Calculated properties

* gaseous Ta(CH3)3Cl2: ωB97X-D3(BJ) electric dipole moment 0.05 D
* gaseous Ag(hfac)(NCMe), NCMe: acetonitrile, hfac: hexafluoroacetylacetonato: PBE0-D3(BJ) molecular dipole moment 11.82 D, highest occupied molecular orbital eigenvalue, ε_HOMO -6.77 eV, calculated HOMO-LUMO separation 5.16 eV, E_ZPVE 296.4 kJ mol⁻¹, molar entropy under standard conditions of pressure, 298 K 611 J/(mol K), harmonic wavenumber of the most intense infrared absorption 1184 cm-1
* gaseous YCl2(OiPr): PBE0-D3(BJ) molecular dipole moment 3.46 D, highest occupied molecular orbital eigenvalue, ε_HOMO -8.23 eV, calculated HOMO-LUMO separation 5.98 eV, E_ZPVE 261.5 kJ mol⁻¹, molar entropy under standard conditions of pressure, 298 K 451 J/(mol K), harmonic wavenumber of the most intense infrared absorption 1202 cm-1
* Ca + Fe system (two neutral atoms in free space), lowest-energy state found, μ > 0 for Fe(δ+) polarity: scalar-relativistic r2SCAN electric dipole moment at an internuclear distance of 1.1 Å 1.02 D, electric dipole moment at an internuclear distance of 1.2 Å 0.35 D, electric dipole moment at an internuclear distance of 1.3 Å -0.38 D, electric dipole moment at an internuclear distance of 1.4 Å -4.50 D, electric dipole moment at an internuclear distance of 1.5 Å -4.64 D, electric dipole moment at an internuclear distance of 1.6 Å -4.73 D
* gaseous SF6: PBE0-D3(BJ) molecular dipole moment 0.00 D, highest occupied molecular orbital eigenvalue, ε_HOMO -12.38 eV, calculated HOMO-LUMO separation 11.00 eV, E_ZPVE 55.7 kJ mol⁻¹, molar entropy under standard conditions of pressure, 298 K 292 J/(mol K), harmonic wavenumber of the most intense infrared absorption 952 cm-1
* gaseous Zn(SiH3)2, name: bis(silyl)zinc: ωB97M-V without VV10//ωB97X-D3(BJ) electric dipole moment 0.00 D
* gaseous Sc(iPr)3: PBE0-D3(BJ) molecular dipole moment 0.89 D, highest occupied molecular orbital eigenvalue, ε_HOMO -5.60 eV, calculated HOMO-LUMO separation 4.92 eV, E_ZPVE 716.2 kJ mol⁻¹, molar entropy under standard conditions of pressure, 298 K 536 J/(mol K), harmonic wavenumber of the most intense infrared absorption 2972 cm-1
* an isolated pair of neutral F and Co atoms, lowest electronic state found, positive if the Co end is positive: scalar-relativistic r2SCAN electric dipole moment at an internuclear distance of 0.4 Å -0.32 D, electric dipole moment at an internuclear distance of 0.45 Å -0.96 D, electric dipole moment at an internuclear distance of 0.5 Å -1.52 D, electric dipole moment at an internuclear distance of 0.6 Å -2.47 D, electric dipole moment at an internuclear distance of 0.7 Å -3.11 D, electric dipole moment at an internuclear distance of 0.8 Å -3.26 D